{"formula": "GaAlAsBi", "sg": "No. 156", "xc": "DFT (r2SCAN)", "mass density [g/cm3]": 5.794, "average nearest-neighbor distance [Å]": 2.558, "lattice parameter a [Å]": 4.240, "c-axis length [Å]": 14.01, "average distance from the Bi site to its 4 nearest neighbors [Å]": 2.683}
{"formula": "NaPt2S3", "sg": "No. 166", "xc": "r²SCAN+SOC", "direction-averaged hole mass mh (harmonic mean) [m_0]": 1.157}
{"formula": "WRuSiGe3", "sg": "No. 8", "xc": "PET-OMAD-S (machine-learned potential)", "Voigt–Reuss–Hill shear modulus [GPa]": 102.6, "aggregate Young's modulus Y (VRH) [GPa]": 257.7, "ν_VRH": 0.255, "longitudinal sound velocity vl (polycrystalline) [km/s]": 5.522, "polycrystalline shear wave velocity [km/s]": 3.165, "Debye temperature derived from elastic moduli [K]": 430.9}
{"formula": "YSc5Al4", "sg": "No. 123", "xc": "hybrid DFT (HSE06)", "cell volume per atom [Å³ per atom]": 21.2}